Computed values

NH2NH adsorbed on Ru(0001) precovered with 1.9 acac per nm², 1.59 nm² cell, acac: acetylacetonate / rev-vdW-DF2 / net Bader charge of the adsorbate: -0.25 e / Δφ on adsorption: -0.21 eV / highest harmonic vibrational frequency of the adsorbate: 3333 cm⁻¹